{"compound": "ordered Cs0.5Na2Li0.5Bi", "space_group": "P3m1", "method": "optPBE-vdW", "remark": "doubtful: it includes the strain energy of another functional's geometry", "enthalpy of formation [eV per atom]": -0.4}
{"compound": "Pd12AuPb3", "space_group": "P4/mmm", "method": "HSE06", "DOS within ~0.4 eV of EF [states/eV per atom]": 0.403}
{"compound": "Mg4AuCu2Al", "space_group": "C2/m", "method": "HSE06", "remark": "doubtful; without LO-TO splitting", "top zone-centre optical mode [1/cm]": 295}
{"compound": "Ni2Cu5", "space_group": "C2/c", "system": "same cell size and shape as Pd2Cu5", "method": "PBEsol", "DOS within ~0.4 eV of EF [states/eV per atom]": 0.903}
{"compound": "KCoF3", "space_group": "P4/mmm", "system": "uniaxial strain ∥ [001]: +1.5%", "method": "PBEsol", "net magnetization [μB/atom]": 0.0}
{"compound": "CrGaF6", "space_group": "R-3", "method": "PBEsol+U", "largest local magnetic moment (spin contribution) [Bohr magnetons]": 2.943}
{"compound": "3R-YCuO2", "method": "r2SCAN", "C33 [GPa]": 287.9, "C44 [GPa]": 14.62, "polycrystalline Poisson's ratio ν (Hill average)": 0.369}
{"compound": "Ba2PtIrSb2", "space_group": "P-6m2", "method": "PBEsol", "C33 [GPa]": 73.44, "C44 [GPa]": 22.39, "polycrystalline Poisson's ratio ν (Hill average)": 0.354, "longitudinal wave velocity of the polycrystalline aggregate [km s⁻¹]": 3.339, "transverse wave speed cT in a polycrystalline solid [km s⁻¹]": 1.589, "θD from elastic constants [K]": 174.1}